Formula, Symmetry, Case, Method, Remark, Strain averaged over the two transverse directions [%]
AuCuSn₂, No. 164, under uniaxial strain of +1.2% in the [0001] direction, PBEsol, doubtful, -0.369
Cd₆S₃SeTe₂, No. 156, under uniaxial strain of +0.75% in the [112̄0] direction, PBEsol, -, -0.294
MoWSSe3, P3m1, -3% uniaxial strain along [0001], rev-vdW-DF2, -, 0.192
Mg₂Ti₃O₈, No. 186, under uniaxial strain of -0.75% in the [0001] direction, PBEsol, -, 0.140
BiSbTe₃, No. 160, under uniaxial strain of +0.75% in the [11̄00] direction, PBE+D3(BJ), -, -0.239
ZrTiGe2, R-3m, -1.6% uniaxial strain along [0001], PBE, -, 0.701
Hf₄CN₃, No. 166, under uniaxial strain of +3% in the [0001] direction, PBEsol, -, -0.776
Sn₂Si₅C₂Ge₅, No. 160, under uniaxial strain of +2% in the [0001] direction, PBE, -, -0.362
Al₂PSb, No. 156, under uniaxial strain of -1% in the [112̄0] direction, PBEsol, -, 0.247
Ge3Si, P-6m2, +1% uniaxial strain along [0001], PBEsol, -, -0.147
HfTi₂N₃, No. 164, under uniaxial strain of -1% in the [0001] direction, PBEsol, -, 0.296
AuCuCd₂Pb₂, No. 22, under uniaxial strain of -3% in the [001] direction, PBE, doubtful, 1.134